Simulation summary

* gallium antimonide GaSb (I$\bar{4}$m2), P = 1.5 GPa: r2SCAN lattice constant a 5.427 Å, lattice constant c 3.106 Å, density 6.954 g/cm³, mean distance to the nearest neighbour 2.822 Å, shortest distance from Ga to its first shell of neighbours 2.822 Å, longest distance from Ga to its first shell of neighbours 3.106 Å [measured: GaSb (zincblende, F-43m) at ambient pressure: density 5.6 g/cm³ (300 K)]
* cadmium zinc selenide CdZn$_2$Se$_3$ (P3m1), [11$\bar{2}$0] axis strained uniaxially by +1.5%: Stillinger-Weber (force field) energy relative to the unstrained cell 1.544 meV/atom, uniaxial stress, positive in tension 1.350 GPa